Within GFN1-xTB (tight binding), a neutral S antisite on the Se site in hexagonal NbWS2Se2 (#187) (24 atoms/cell) is found to have a density of states within about 0.4 eV of the Fermi level of 0.554 states/eV per atom.